Simulation summary

At the DFT (r2SCAN) level, Cu2YB2C in #139 shows a wavelength (dip in reflectance) of 460 nm and a reflectance (dip in reflectance) of 38 %.
According to DFT (r2SCAN), Eu2C3O9 in #5 has a mean Bader basin volume (Eu) of 15.2 Å³, a mean Bader basin volume (C) of 3.3 Å³ and a mean Bader basin volume (O) of 15.4 Å³.
At the DFT (r2SCAN) level, Al4CuRh3La2 in #115 shows a colour CIELAB (L*) of 79, a colour CIELAB (a*) of -2, a colour CIELAB (b*) of -3 and a colour CIELAB (C*) of 4.
At the DFT (r2SCAN) level, NaRhSe2 in P-3m1 shows a volume of 20.4 Å³ per atom.
At the DFT (r2SCAN) level, Ti6NiRh in I4/mmm shows a magnetic moment of 0.00 μB per atom.
According to DFT (r2SCAN), Y5GeS4 in #87 has a colour CIELAB (L*) of 55, a colour CIELAB (a*) of -6, a colour CIELAB (b*) of -5 and a colour CIELAB (C*) of 8.
According to r²SCAN+U, NaFe(SO4)F in C2/c has a largest spin moment within a sphere of 3.40 μB and a best other order less best altermagnet of -0.6 meV per magnetic atom.
At the r²SCAN+U+rVV10 level, PdMnO4 in #12 shows a bulk over shear modulus of 1.54, a longitudinal sound speed of 5.02 km/s, a transverse sound speed of 2.96 km/s, a mean sound speed of 3.28 km/s, a Debye temperature of 441 K and a minimum lattice thermal conductivity of 1.2 W/(m K).
According to r²SCAN+rVV10, HfAg2K2Te4 in #21 has a hole mass (along b) of 0.40 m_e, a hole mass (along a) of 0.97 m_e and a hole mass (along c) of 1.2 m_e.
According to DFT (r2SCAN), AgTlF4 in #65 has a nearest neighbours (Tl–F) of 2.10 Å and a nearest neighbours (Ag–F) of 2.40 Å.
According to DFT (r2SCAN), Gd2Ba2Si4O13 in #15 has a distance to the next valence band of its spin of 0.00 eV.
According to DFT (r2SCAN), RuMnCr in #74 has a unscreened plasma energy of free electrons of 3.96 eV, a least unscreened plasma energy over polarisations of 3.32 eV, a lowest plasmon of 10.74 eV, a plasmonic quality −ε1/ε2 at 633 nm of 0.14, a sunlight absorbed by an opaque piece of 33 % and a daylight through a 10 nm film of 11 %.
According to DFT (r2SCAN), CuRu2Y4 in #166 has a quadrupole coupling size (Cu) of 1.39 MHz and a highest NQR line (Cu) of 0.694 MHz.
At the DFT (r2SCAN) level, V2YGdO8 in #119 shows a magnetic moment of 0.58 μB per atom.
At the DFT (r2SCAN) level, RhLa in #63 shows a states at the Fermi level per eV per atom of its element (La 5d) of 0.31, a states at the Fermi level per eV per atom of its element (La 4f) of 0.031 and a states at the Fermi level per eV per atom of its element (Rh 4d) of 0.16.
According to DFT (r2SCAN), PtNbTi2 in #40 has a states at the Fermi level of 0.59 per eV per atom.